DFT results

* reaction Al(N(CH3)2)(CH3)* → Al(N(CH3)2)* + CH3* on Mo(321): harmonic transition-state theory on RPBE//rev-vdW-DF2 log10 of the forward rate constant in s⁻¹ at 200 °C 9.5, log10 of the forward rate constant in s⁻¹ at 300 °C 10.0, log10 of the forward rate constant in s⁻¹ at 400 °C 10.3, log10 of the backward rate constant in site⁻¹ s⁻¹ at 300 °C and unit coverages 4.2
* decomposition of surface-bound CH₂CCH₂ to surface-bound CH₂CCH and hydrogen adatom on Ru(10-11): harmonic transition-state theory on optB88-vdW//rev-vdW-DF2 (remark: the same calculation in rev-vdW-DF2 missed its lab check on barriers) log10 of the forward rate constant in s⁻¹ at 200 °C 11.7, log10 of the forward rate constant in s⁻¹ at 300 °C 12.0, log10 of the forward rate constant in s⁻¹ at 400 °C 12.1, log10 of the backward rate constant in site⁻¹ s⁻¹ at 300 °C and unit coverages 7.1, log10 of the reactive sticking coefficient at 300 °C 0.0